Compound & Symmetry & System & Method & Result \\
\hline
Sc$_{2}$Se$_{3}$ & R-3c & - & the learned potential PET-MAD, at its own relaxed structure and not DFT's & equilibrium volume predicted by a machine-learned interatomic potential 24.37 Å3/atom; MLIP formation energy (MLIP-relaxed structures) -1.941 eV/atom; MLIP energy above competing phases (MLIP-relaxed structures) 39 meV per atom \\
Mo2S5 & P3m1 & - & r2SCAN+rVV10 & density 4.44 g/cm^3; ΔE vs. competing phases 21 meV per atom; E$_{coh}$ per atom 4.74 eV/atom \\
Sc6Os7Al16 & Fm-3m & (331) surface & r2SCAN & E$_{surf}$ 1.93 J m⁻² \\
MgBa$_{6}$F$_{14}$ & R-3 & - & diffusion Monte Carlo on cohesion (with LDA's fixed nodes) & E$_{coh}$ (DMC) 5.24 eV/atom \\
PdMn$_{6}$Ta & Amm2 & (111) surface & r2SCAN & E$_{surf}$ 1.82 J m⁻² \\
GaLiNaGe & P-3m1 & (0001) surface & r2SCAN & E$_{surf}$ 0.12 J m⁻² \\
Ba2PdMoTe4 & P1 & - & r2SCAN & ΔE vs. competing phases 66 meV per atom; E$_{coh}$ per atom 4.03 eV/atom; density of states at the Fermi level 0.09 per eV per atom \\
NiTl$_{2}$F$_{6}$ & P4$_{2}$/mmc & - & HSE06 & theoretical smallest direct gap 3.42 eV; density 6.51 g/cm^3; ΔE vs. competing phases 59 meV per atom \\